## scandium aluminum oxide (ScAl3O6) (R32), R32 order with 50% unlike pairs
SevenNet-0 (machine-learned potential) results
transverse wave speed c_T in a polycrystalline solid: 5.218 km/s
elastic Debye temperature θ_D: 816.9 K